First-principles data

Within DFT-r2SCAN, NbTaHf in I4mm, No. 107 is found to have an electrical resistivity at 300 K of 44.0 μΩ·cm.
Within DFT-PBEsol, InNb₂C in R3̄m, No. 166 (at the lattice parameters of Zr₂InC) is found to have a phonon contribution to the basal-plane electrical resistivity at 300 K of 42.58 μΩ·cm, an e-ph resistivity at 300 K (I ∥ c) of 38.19 μΩ·cm, a λep of 0.562 and an electronic mean free path at T = 300 K of 3.939 nm.
Within DFT-PBEsol, TiRh4Zn2Ga in P4/mmm is found to have an electrical resistivity at 300 K of 7.9 μΩ·cm.
Within AFQMC, SrLiSb in P-6m2 is found to have a cohesive energy (E_coh) of 3.047 eV/atom.